Calculated properties

Crystal  Symmetry  System  Method  Energy of cleavage [J m-2]
rhombohedral ZnPS$_3$  R$\bar{3}$  2D sheet, N = 2 layers  BEEF-vdW  0.21
hexagonal LaHBr$_2$  P6$_3$/mmc  2D sheet, layer number N = 1  MACE-MPA-0+D3(BJ) (machine-learned potential)  0.17